DFT results

compound, space group, case, theory, result
MgBeTe2, I-42d, at 600 K, r2SCAN+rVV10, phonon thermal conductivity (κph) 6.7 W/m-K; isotopically pure lattice thermal conductivity 7.0 W/m-K; phonon thermal conductivity κph in grains of size 100 nm 4.1 W/m-K; phononic thermal diffusivity 4.6 mm²/s; volumetric specific heat at constant volume 1.46 MJ/(m³ K); Cv-weighted anharmonic phonon linewidth as % of frequency 1.5
Ag2CdGeO4, I-4, holes, HSE06 + SOC, maximum power factor divided by relaxation time at room temperature 5.5 ×10¹⁰ W/(m K² s); maximum power factor divided by relaxation time at 600 K 14 ×10¹⁰ W/(m K² s); maximum power factor divided by relaxation time at 900 K 21 ×10¹⁰ W/(m K² s)